Calculations on a shorted capacitor of polar (Pca21) Hf0.5Zr0.5O2 (111) between Rh(111) electrodes (6 cation planes thick, ordered alloy, fcc Rh strained to fit the film, abrupt single-domain model, polarization counted from cubic fluorite, with 1/2 N added for each outermost cation at its top interface, polarized toward the top interface) with LDA on r²SCAN+rVV10 geometries (remark: not checked against measurements) yield an n-type Schottky barrier shift at the top interface with respect to the stoichiometric case of 0.19 eV. With HSE06-D3(BJ)//r²SCAN+rVV10, we obtain for the reaction O-H* + O-La(OH)2* → (O)2La(OH)* + H2O (condensation; following O-H* + LaCp3 → O-La(C5H5)2* + CpH and then O-La(C5H5)2* + H2O → O-La(C5H5)(OH)* + CpH and then O-La(C5H5)(OH)* + H2O → O-La(OH)2* + CpH; the grafted La is bonded to two O and three OH of the surface) on amorphous SiO2 with 4.1 OH per nm² (1.45 nm² cell) (remark: not checked against measurements; one patch of a glass that a learned potential made; other bonds change too) an energy cost of releasing the product molecule from the surface into the gas phase of 0.91 eV. Calculations on a Ca-on-Ga substitution complexed with a Ca-on-Ga substitution in GaN (charge -1, spin 1/2, about Cs symmetry, nucleus: Ga with 4 N at 1.94 to 1.95 Å, 4.49 Å from the atom with the most spin, mean of 2 alike) with r²SCAN on HSE06 geometries yield a ⁶⁹Ga quadrupole coupling constant of -3.12 MHz and an atomic spin population (Voronoi partitioning) of 0.000 electrons. With r2SCAN, we obtain for bromine-doped cubic ZnS (space group F-43m), 3.12% S-site substitution, 8.0×10²⁰ cm⁻³ (periodically repeated neutral dopants, lattice constants fixed at the undoped r2SCAN values, no SOC) (remark: the same calculation in HSE06 missed its lab check; the sampled k-points may miss some valleys) a m*_opt (electrons) of 0.458 m_0 and a plasma energy Ep without background dielectric screening of 1.55 eV. With r2SCAN, we obtain for the 28 Zn atoms in a-In–Ga–Zn–O with cation ratio In:Ga:Zn = 2:1:2 (pristine structure from quench run 5) (remark: not checked against measurements; a learned potential made the glass) an initial-state contribution to the zinc 1s binding-energy shift, averaged over the 23 atoms bonded to 4 O and referenced to the average of all zinc atoms of 0.07 eV and an initial-state contribution to the zinc 1s binding-energy shift, averaged over the 5 atoms bonded to 5 O and referenced to the average of all zinc atoms of -0.34 eV. Calculations on a Cl atom (bonded to 3 Pt of the surface) of reacted HCl (split into Cl (on Pt) and H (on Pt)) on clean Pt(111) (areal coverage of 0.94 per square nanometer) with r²SCAN ΔSCF on r²SCAN+rVV10 geometries (remark: not checked against measurements; other products may be lower) yield a ΔBE(Cl 2p3/2) vs. Cl bonded to H in HCl(g) (adsorbate-free surface work function Φ added) of -3.15 eV, a Cl 2p3/2 BE shift, initial-state part (adsorbate-free surface WF added, reference: Cl bonded to H in gas-phase HCl) of 1.73 eV and a Cl 2p3/2 BE shift due to final-state effects, referenced to Cl bound to H in HCl vapor (WF of the adsorbate-free surface added to the BE) of -4.88 eV. With LAK with a full core hole on r²SCAN geometries, we obtain for an O atom (neighbours Ga at 1.89 Å (which has 5 O), In at 2.27 Å (5 O), In at 2.28 Å (6 O), In at 2.34 Å (7 O)) in a-In–Ga–Zn–O with cation ratio In:Ga:Zn = 4:1:1 (defect-free, melt-quenched sample 6, broadened by 1 eV, energy scale aligned to the experimental peak of ZnO) (remark: such values missed their lab check; a learned potential made the glass) an E_onset (O K-edge, σ = 0.25 Mb) of 531.93 eV, a centroid energy of the O K-edge absorption spectrum between 528 and 548 eV of 538.33 eV, an O K-edge NEXAFS peak position (1st of 2) of 533.7 eV and an O K-edge NEXAFS peak energy (2nd peak out of 2) of 537.7 eV. With r2SCAN, we obtain for an O atom (bonded to 1 In and 3 Zn; to 4 Zn without the defect; 2.74 Å from the defect) at interstitial H (charge -1; as H on metal; nearest metals Zn at 1.6 Å, In at 2.2 Å, Zn at 2.4 Å, In at 3.1 Å and Zn at 3.1 Å) in amorphous In-Zn-O with In:Zn = 1:2 (remark: such values missed their lab check; a learned potential made the glass; usually not the lowest form at this charge) a ¹⁷O C_Q of 3.35 MHz and a quadrupole asymmetry parameter η of 0.72. Calculations on the reaction Ca* + TiF4(g) → [1 Ti in Ca's place, with 2 F adsorbed]* + CaF2(g) at a top Ca atom (originally bonded to 5 O) on CaO(100) at zero adsorbate coverage (1.37 nm² surface cell) with rev-vdW-DF2//r²SCAN+rVV10 (remark: not checked against measurements) yield a reaction energy of the conversion of -0.08 eV. With ωB97X-D3(BJ), we obtain for the gas-phase protolysis Pt(CH3)CpI2 + HI → PtCpI3 + CH4 an entropy of activation at 298 K with respect to the free reactants (singlet channel, 1 bar standard state) of -146.6 J/(mol K) and a zero-point energy of the singlet transition state relative to the separated reactants of -0.8 kJ/mol. Calculations on wurtzite AlN with 4.17% Ga and 4.17% Y on the cation sublattice (zero pressure, single Al44Ga2Y2N48 SQS realization, uniform (no nucleation or domain walls) switching through the layered hexagonal structure) with r2SCAN yield a spontaneous polarization Ps (half the switched charge along c) of 131.2 μC cm⁻². Calculations on Pt2Si (No. 139) ((011)[100] shear loading, all other σij = 0) with r2SCAN yield a d(Pt–Si) of the most stretched bond at shear strain γ = 7.9% of 2.558 Å and a d(Pt–Si) of the most stretched bond at shear strain γ = 8.3% of 2.562 Å. Calculations on the etch step (*Ge)(*Si)GeF2 + HF(g) → (*Ge)GeF3 + *SiH (HF breaking the Ge-Si back bond; once the site has reacted with 1 HF) on Si0.5Ge0.5(100)-(2×1), with one H on each dimer atom (at the Ge that starts bonded to F at 1.75, F at 1.77, Si at 2.39 and Ge at 2.43 Å, whose 2.39 Å bond breaks, 1.22 nm² cell) with r²SCAN+rVV10 (remark: one random arrangement of the alloy) yield a change in outward dipole moment per cell from the initial surface to the transition state of -0.13 e Å, a TS Hirshfeld charge (reacting Si atom) of -0.02 e, a TS Hirshfeld charge (reacting Ge atom) of 0.42 e, a TS Hirshfeld charge (reacting F atom) of -0.14 e, a TS Hirshfeld charge (reacting H atom) of 0.04 e and an outward dipole moment of the cell with the products adsorbed, relative to the unreacted surface of -0.13 e Å. With LAK on r²SCAN geometries, we obtain for an O atom (bonded to 1 In, 1 Ga and 2 Zn; 3.21 Å from the defect) at an O vacancy holding one H (charge -1; as H on metal; the missing O was bonded to 1 In, 1 Ga and 2 Zn; nearest metals Ga at 2.0 Å, Zn at 2.1 Å, Zn at 2.1 Å, In at 2.5 Å and Ga at 3.3 Å) in a-In–Ga–Zn–O with cation ratio In:Ga:Zn = 3:1:2 (remark: such values missed their lab check; a learned potential made the glass; it may ionize in a larger cell; metals trap two of the electrons, and in HSE06 such forms are almost never as stable as charge +1) a ¹⁷O C_Q of -2.45 MHz. Calculations on an O atom (bonded to 2 In and 2 Ga at 1.90 to 2.43 Å) in a-In–Ga–Zn–O with cation ratio In:Ga:Zn = 3:2:1 (pristine structure from quench run 4) with HSE06 on r²SCAN geometries (remark: such values missed their lab check; a learned potential made the glass) yield a ¹⁷O C_Q of 3.82 MHz. With RPBE on r²SCAN geometries, we obtain for solute Fe atoms in WC (No. 187) (chemical-potential range limited by precipitation of the pure elements or by vacancies forming spontaneously, without other compounds as competing phases) (remark: the same calculation in r2SCAN missed its lab check) an equilibrium activation energy for diffusion by the W vacancy mechanism, relative to its most stable site (W-rich limit) of 9.44 eV and a Q (V_W mechanism, equilibrium, C-rich, from the most stable site) of 9.03 eV. With PBEsol on HSE06 geometries, we obtain for a Be-on-Al substitution complexed with a vacant N site in AlN (charge +1, spin 1/2, about Cs symmetry, nucleus: Al with 4 N at 1.88 to 1.91 Å, 3.11 Å from the atom with the most spin) a quadrupole coupling constant CQ(²⁷Al) of -2.62 MHz and an atomic spin population (Voronoi partitioning) of 0.006 electrons. Calculations on the aqueous cleavage of the Si-O bond of SiF3-OSi(OH)3 (a cluster model of SiO2) by acid hydrolysis with H3O⁺ (no further explicit waters, etchant at 1 mol/L, associative path) with DLPNO-CCSD(T)/CBS//B3LYP-D4 plus ωB97M-V/SMD solvation (remark: this method missed its lab check; the change with temperature is unreliable; with so few waters the barrier may be far off) yield a log10(k_Eyring/s⁻¹) per bond at 80 °C with 1 mol/L etchant of -5.5 and a log10(k_Eyring/s⁻¹) per bond at 160 °C with 1 mol/L etchant of -3.2. With rev-vdW-DF2 on r²SCAN+rVV10 geometries, we obtain for one Ar atom in amorphous Ta3N5 network (most favorable site in one cell, center to nearest glass atom 0.3 Å before insertion, shortest contact after insertion 2.81 Å for Ar–Ta) (remark: not checked against measurements; a learned potential made the glass; bonds of the glass change) a solution energy E_sol (gas-phase reference, negative = bound) of 1.59 eV. Calculations on an N atom (bonded to 2 C and Hf, and to Mo of the surface) of intact adsorbed HfCp(NMe2)3 on clean Mo(110) (areal coverage of 0.89 per square nanometer) with PBEsol ΔSCF on r²SCAN+rVV10 geometries (remark: not checked against measurements; partly dissociated, with a bond stretched by over 18%) yield a core-level N 1s binding-energy shift (relative to N bonded to 2 C and Hf in gaseous HfCp(NMe2)3, a mean over 3 such atoms, after adding the adsorbate-free surface's work function) of 0.31 eV. With r²SCAN ΔSCF on r²SCAN+rVV10 geometries, we obtain for a C atom (in C6H18N3Si; bonded to 3 H and N; one of 6 alike) of reacted SiH(NMe2)3 (split into C6H18N3Si (on Co and Si) and H (on Co)) on clean CoSi2(111) with the surface stacking sequence Si/Co/Si (areal coverage of 0.91 per square nanometer) (remark: not checked against measurements; other products may be lower) a work-function-corrected C 1s BE shift (adsorbate-free surface Φ added) relative to C coordinated to 3 H and one N in tris(dimethylamino)silane (TDMAS) vapor of 0.08 eV. Calculations on nitrogen on the oxygen site near the interface of a-Al2O3 on a-In3GaZn2O8 (0.2 Å into the amorphous Al2O3 from interface 1, at a site bonded to 3 Al, Fermi level at the VBM of amorphous In3GaZn2O8, against N2 molecules and O2 molecules) with r2SCAN (remark: one site in one model; not converged with the cell's size; not checked against measurements) yield an E^f (q = +2) of 4.08 eV. With PBEsol on HSE06 geometries, we obtain for Bi on a lattice site complexed with a monovacancy in Si (charge 0, spin 1/2, about Cs symmetry, nucleus: Si with 3 Si at 2.34 to 2.35 Å and 1 Bi at 2.71 Å, 4.57 Å from the atom with the most spin) (remark: the ground state is unsure; may be spin-contaminated; rough, as it's sensitive to the k-mesh; the isotropic part lacks core polarization) an isotropic hyperfine interaction with the ²⁹Si nucleus of 8.56 MHz and an anisotropic ²⁹Si hyperfine constant b (A∥ = a + 2b) of 3.24 MHz. Calculations on SiH2N(CH3)2 on the Mo/Si-terminated (110) surface of tetragonal MoSi2 with r²SCAN+rVV10//rev-vdW-DF2 (remark: the same calculation in rev-vdW-DF2 missed its lab check) yield a ΔEf [CH4(g)/NH3(g)/SiH4(g)/H2(g) reference] of 0.22 eV. Calculations on an O atom (bonded to 2 Ga and 2 Zn; 2.92 Å from the defect) at interstitial H (charge -1; as a hydroxyl; nearest metals Ga at 2.4 Å, Ga at 2.6 Å, Zn at 2.6 Å, Zn at 2.8 Å and Zn at 3.0 Å) in amorphous Ga-Zn oxide (Ga:Zn = 1:2) with HSE06 on r²SCAN geometries (remark: such values missed their lab check; a learned potential made the glass; metals trap two of the electrons, and in HSE06 such forms are almost never as stable as charge +1) yield a ¹⁷O C_Q of 3.44 MHz. With r2SCAN, we obtain for an O atom (bonded to 3 Ga; 2.64 Å from the defect) at interstitial H (charge -1; as H on metal; nearest metals Ga at 1.6 Å, Zn at 1.9 Å, Ga at 3.0 Å, Ga at 3.2 Å and Ga at 3.2 Å) in amorphous Ga-Zn-O with Ga:Zn = 5:1 (remark: such values missed their lab check; a learned potential made the glass; usually not the lowest form at this charge) a ¹⁷O C_Q of 5.86 MHz and a quadrupole asymmetry parameter η of 0.38. With r²SCAN ΔSCF on HSE06 geometries, we obtain for the mean line of the regular Si atoms inside the amorphous SiO2 in a stack of SiO2 on diamond(111) (remark: one small model of the interface) a core-level Si 2p binding energy (from the valence band maximum of diamond, calibrated to one measured line) of 103.65 eV. With PBE0-D3(BJ)/SMD//B3LYP-D4, we obtain for the H3PO4 + Ge(OH)(OGeOH) reaction yielding P(O)(OH)2(OGeOH) + Ge(OH)2 in water (1 M undissociated species in pure water, implicit solvent only) (remark: checked against only a few measurements) a Gibbs free energy of reaction at 25 °C of -15.5 kJ/mol. With detailed balance with unit sticking on RPBE//rev-vdW-DF2, we obtain for AlClI2 on Al-terminated NiAl(100) (remark: the same calculation in rev-vdW-DF2 missed its lab check on binding energies; some starts fell apart, so it may be short-lived) a log10(kd/s⁻¹) for desorption at 200 °C of -3.9, a log10(kd/s⁻¹) for desorption at 300 °C of -0.2 and a log10(kd/s⁻¹) for desorption at 400 °C of 2.3. Calculations on a Ca-on-Y substitution complexed with a Si-on-Y substitution in cubic Y2O3 (No. 206) (charge -1, spin 1/2, on the Y site with 6 O at a mean 2.28 Å and the Y site with 6 O at a mean 2.28 Å, about C1 symmetry, nucleus: Si with 4 O at 1.66 to 1.70 Å, part of the defect, 3.75 Å from the atom with the most spin) with HSE06 (remark: this charge is never the stable one; the isotropic part lacks core polarization) yield a ²⁹Si HFC Axx (principal value of smallest magnitude) of -19.3 MHz, a middle principal silicon-29 HFC value by magnitude of -19.5 MHz and a ²⁹Si principal hyperfine coupling constant of largest magnitude of -21.5 MHz. Calculations on a B-on-Mg substitution complexed with a Ti-on-Mg substitution in MgO (charge -1, spin 1, about Cs symmetry, nucleus: O with 5 Mg at 1.96 to 2.07 Å, 3.68 Å from the atom with the most spin, mean of 2 alike) with HSE06 yield a Np↑ − Np↓ in the atom's PAW sphere of 0.015 electrons. With r²SCAN with half a core hole, we obtain for an O atom (neighbours Ga at 1.83 Å (which has 4 O), In at 2.12 Å (4 O), In at 2.13 Å (4 O); 2.69 Å from the defect) at an O vacancy (charge 0; the missing O was bonded to 3 In; nearest metals In at 1.4 Å, In at 2.1 Å, In at 2.2 Å, Ga at 3.1 Å and Zn at 3.3 Å) in amorphous In-Ga-Zn oxide (In:Ga:Zn = 2:3:1) (1 eV broadening, energy scale calibrated to ZnO's measured peak) (remark: not checked against measurements; a learned potential made the glass) an oxygen K-edge photoabsorption cross section at peak 1 of 2 of 0.56 Mb and an O K-edge XAS peak cross-section (peak 2 of 2) of 1.05 Mb.